DFT results

The initial uptake of bis(ethylcyclopentadienyl)ruthenium after the inhibitor butylamine (100 Pa; a full layer wherever it stays) on clean TiN(100) versus NH₂/NH-terminated amorphous Si₃N₄ (4.3 and 4.3 nm⁻², respectively) (at 10 Pa precursor) was studied in transition-state theory on r2SCAN+rVV10 (no better than guessing on published processes) (remark: this method missed its lab check on sticking probabilities; first steps on ideal surfaces, not a film's selectivity; one patch of a glass that a learned potential made; the slab has a lower form; this approach missed its lab check on selectivity; uptake on Si3N4 is rough; uptake on TiN(100) is rough), where its log10 of the uptake rate on TiN(100) over that on Si3N4 (150 °C) equals -7.3, its log10 of the uptake rate on TiN(100) over that on Si3N4 (250 °C) equals -6.6 and its log10 of the uptake rate on TiN(100) over that on Si3N4 (350 °C) equals -4.8.